DFT results

crystal	space group	case	functional	remark	surface energy γ [J/m²]
Ag₂HgGeS₃Se	#8	(010) facet, 4.0 Å thick layer	r2SCAN+SOC	doubtful: it includes the strain energy of another functional's geometry	0.4
BaCu₂Al	#166	(10-10) facet, 6.2 Å thick layer	DFT (LDA)	doubtful: it includes the strain energy of another functional's geometry	1.4
Pt₂Cu₅	#15	(001) facet, 17.0 Å thick layer	HSE03	doubtful: it includes the strain energy of another functional's geometry	1.8
NbMoSi	#62	(001) facet, 8.0 Å thick layer	HSE12s	doubtful: it includes the strain energy of another functional's geometry	2.7
ScIrO₄	#14	(001) facet, 10.6 Å thick layer	DFT-HSE06	doubtful: it includes the strain energy of another functional's geometry	1.2
In₅As₃Sb₂	#12	(001) facet, 13.1 Å thick layer	SCAN+rVV10	doubtful: it includes the strain energy of another functional's geometry	0.5
NaAgF2	C2/m	(100) surface, 10.9 Å film	DFT-PBEsol	-	0.2
CePtBi	F-43m	(110) surface, 9.6 Å film	MS1	-	1.0
K₂Sn₃Te₅	#12	(100) facet, 13.6 Å thick layer	r2SCAN+SOC	doubtful: it includes the strain energy of another functional's geometry	0.1
Ag₅Al₆	#12	(100) facet, 9.3 Å thick layer	EAM (force field)	-	1.0
Ti₅TaCo₆	#65	(010) facet, 12.5 Å thick layer	r2SCAN+rVV10	doubtful: it includes the strain energy of another functional's geometry	2.6
Co6Pd	R-3m	(11-20) surface, 5.0 Å film	DFT-r2SCAN	-	2.2
Mg₃Sc₄Hf	#123	(110) facet, 11.4 Å thick layer	DFT-PBEsol	-	1.2
Hf3Fe2In	P4/mmm	(101) surface, 11.7 Å film	vdW-DF-cx	doubtful: it includes the strain energy of another functional's geometry	2.4
In₂Al₂AsSb₃	#156	(11-20) facet, 6.6 Å thick layer	DFT-PBEsol	-	0.5
YScInN₃	#59	(010) facet, 4.7 Å thick layer	DFT-PBEsol	-	1.0
Y₂ScTe₂	#127	(100) facet, 12.0 Å thick layer	DFT-PBEsol	-	1.0
ScPtGa	Pnma	(010) surface, 4.3 Å film	DFT-PBEsol	-	1.7
TiTa₂Ru₅Al₂	#123	(101) facet, 12.1 Å thick layer	DFT-HSE06	doubtful: it includes the strain energy of another functional's geometry	3.2
Ag₂In₂Sn	#127	(101) facet, 9.1 Å thick layer	DFT-HSE06	doubtful: it includes the strain energy of another functional's geometry	0.4
monoclinic CsSnCl3	P21/c	(001) surface, 23.0 Å film	PET-MAD-S 1.6+D3(BJ) (machine-learned potential)	-	0.1
Ir₇Rh₂	#162	(10-10) facet, 8.1 Å thick layer	BEEF-vdW	doubtful: it includes the strain energy of another functional's geometry	2.7
V₃WCr	#12	(001) facet, 5.8 Å thick layer	r2SCAN+rVV10	doubtful: it includes the strain energy of another functional's geometry	3.5
VCoPtPd	#119	(100) facet, 5.6 Å thick layer	SevenNet-l3i5 (machine-learned potential)	-	2.0